Calculated properties

InAlO3 (space group P63/mmc)
functional: HSE
calculated energy gap: 4.06 eV

In2BaTe2S2 (space group Cccm)
functional: r2SCAN+rVV10
calculated energy gap: 2.01 eV